Calculated properties

With SevenNet-0 (machine-learned potential), we obtain for ZnCdSn2O6 (R3) a transverse elastic wave velocity in the polycrystal of 3.048 km s⁻¹ and an elastic Debye temperature θ_D of 439.2 K.

With MACE-MPA-0 (machine-learned potential), we obtain for Co4Fe8Si3Ge (P-43m) a transverse elastic wave velocity in the polycrystal of 3.484 km s⁻¹ and an elastic Debye temperature θ_D of 517.4 K.

Calculations on Rh2Nb2AsP (P21/m) with PET-MAD-S 1.6 (machine-learned potential) yield a transverse elastic wave velocity in the polycrystal of 2.690 km s⁻¹ and an elastic Debye temperature θ_D of 366.5 K.

With PET-OMAD-S (machine-learned potential), we obtain for Cu2Ru10WMo3 (Imm2) a transverse elastic wave velocity in the polycrystal of 3.207 km s⁻¹ and an elastic Debye temperature θ_D of 447.5 K.

With PET-OMAD-S (machine-learned potential), we obtain for MoNb3As6 (Cm) a transverse elastic wave velocity in the polycrystal of 2.875 km s⁻¹ and an elastic Debye temperature θ_D of 361.6 K.

With MACE-MPA-0 (machine-learned potential), we obtain for ordered MoAs0.75P0.25 (Pm) a transverse elastic wave velocity in the polycrystal of 3.618 km s⁻¹ and an elastic Debye temperature θ_D of 477.9 K.

Calculations on Ir4CoRu4 (Imm2) with PET-OMat-S (machine-learned potential) yield a transverse elastic wave velocity in the polycrystal of 3.491 km s⁻¹ and an elastic Debye temperature θ_D of 480.0 K.

Calculations on Ta2VN3 (R32) with PET-MAD-S 1.6 (machine-learned potential) yield a transverse elastic wave velocity in the polycrystal of 4.174 km s⁻¹ and an elastic Debye temperature θ_D of 635.9 K.

With PET-OMAD-S (machine-learned potential), we obtain for Al8N2P4SbAs (Amm2) a transverse elastic wave velocity in the polycrystal of 3.772 km s⁻¹ and an elastic Debye temperature θ_D of 474.5 K.

With PET-OMat-S (machine-learned potential), we obtain for SnNb6GeC2 (Amm2) a transverse elastic wave velocity in the polycrystal of 3.073 km s⁻¹ and an elastic Debye temperature θ_D of 408.2 K.

With MACE-MPA-0 (machine-learned potential), we obtain for Pb3SnO8 (Pm) a transverse elastic wave velocity in the polycrystal of 2.095 km s⁻¹ and an elastic Debye temperature θ_D of 293.6 K.

Calculations on Ga2TiZr5C2 (Amm2) with SevenNet-l3i5 (machine-learned potential) yield a transverse elastic wave velocity in the polycrystal of 2.704 km s⁻¹ and an elastic Debye temperature θ_D of 347.9 K.

With PET-OMAD-S (machine-learned potential), we obtain for Al4CdSbAsP2Se (Pm) a transverse elastic wave velocity in the polycrystal of 2.815 km s⁻¹ and an elastic Debye temperature θ_D of 325.4 K.

With PET-OMAD-S (machine-learned potential), we obtain for Rh4As4Te3Se (R3) a transverse elastic wave velocity in the polycrystal of 2.826 km s⁻¹ and an elastic Debye temperature θ_D of 350.9 K.

With PET-OMat-S (machine-learned potential), we obtain for GaAlAg2Te4 (I-4) a transverse elastic wave velocity in the polycrystal of 1.731 km s⁻¹ and an elastic Debye temperature θ_D of 182.7 K.

With PET-MAD-S 1.6 (machine-learned potential), we obtain for Y6Ga6Se2S (C2/m) a transverse elastic wave velocity in the polycrystal of 2.836 km s⁻¹ and an elastic Debye temperature θ_D of 334.2 K.

With MACE-MPA-0 (machine-learned potential), we obtain for MoVTa4 (I4/mmm) a transverse elastic wave velocity in the polycrystal of 1.869 km s⁻¹ and an elastic Debye temperature θ_D of 244.5 K.

With MACE-MPA-0 (machine-learned potential), we obtain for Ag4In4Se5S3 (P1) a transverse elastic wave velocity in the polycrystal of 1.563 km s⁻¹ and an elastic Debye temperature θ_D of 173.2 K.

Calculations on CoFeTi2Sb2 (R3m) with PBEsol yield a transverse elastic wave velocity in the polycrystal of 2.821 km s⁻¹ and an elastic Debye temperature θ_D of 368.6 K.

Calculations on Pd2Nb2SiGe (Pmn21) with PET-OMat-S (machine-learned potential) yield a transverse elastic wave velocity in the polycrystal of 2.937 km s⁻¹ and an elastic Debye temperature θ_D of 390.7 K.

Calculations on Pb3SnMo12 (Fm-3) with PET-OMat-S (machine-learned potential) yield a transverse elastic wave velocity in the polycrystal of 2.764 km s⁻¹ and an elastic Debye temperature θ_D of 356.7 K.

Calculations on HgAgSCl (Pmma) with BEEF-vdW yield a transverse elastic wave velocity in the polycrystal of 0.942 km s⁻¹ and an elastic Debye temperature θ_D of 104.3 K.

Calculations on GaZn3Y2La2 (R3m) with HSE06 yield a transverse elastic wave velocity in the polycrystal of 2.408 km s⁻¹ and an elastic Debye temperature θ_D of 271.3 K.

Calculations on FeIn2S4 (I-42m) with PBEsol yield a transverse elastic wave velocity in the polycrystal of 2.074 km s⁻¹ and an elastic Debye temperature θ_D of 239.0 K.